- MnReB8 (manganese rhenium boride) (P2/m), constrained to the MnFeB8 lattice: PBEsol+DMFT maximum PM-phase persistent d-shell moment 0.408 μ_B, largest instantaneous d-shell magnetic moment 1.755 μ_B, ratio of the quasiparticle effective mass to the band mass 1.534
- CrAu2 (Pnma), at 12 GPa: PBEsol+DMFT maximum PM-phase persistent d-shell moment 4.213 μ_B, largest instantaneous d-shell magnetic moment 4.316 μ_B
- Sr3MnFeO7 (strontium manganese iron oxide) (Cmmm): PBEsol+DMFT maximum PM-phase persistent d-shell moment 3.658 μ_B, largest instantaneous d-shell magnetic moment 3.826 μ_B
- Mn-Ga compound MnGa4 (Im-3m): PBEsol+DMFT maximum PM-phase persistent d-shell moment 0.651 μ_B, largest instantaneous d-shell magnetic moment 1.992 μ_B, ratio of the quasiparticle effective mass to the band mass 1.685